DFT results

PBEsol on HSE06 geometries predicts that the (Hf$_{\mathrm{Y}}$–Al$_{\mathrm{Y}}$) defect complex in bixbyite Y$_2$O$_3$ (charge 0, spin 1/2, on the Y site with 6 O at a mean 2.28 Å and the Y site with 6 O at a mean 2.28 Å, about C1 symmetry, nucleus: Y with 6 O at 2.26 to 2.35 Å, 3.8 Å from the atom with the most spin) (remark: hardly checked against measurements for such a metal; the orbital term is left out, and may be large; the isotropic part lacks core polarization) has an isotropic ⁸⁹Y hyperfine coupling a of -22.9 MHz and an axial ⁸⁹Y hyperfine coupling b (A∥ = a + 2b) of -2.34 MHz.